Simulation summary

At the r2SCAN level, Al1 F6 Li2 Na1 (R-3, rhombohedral) shows an ε_s of 7.0.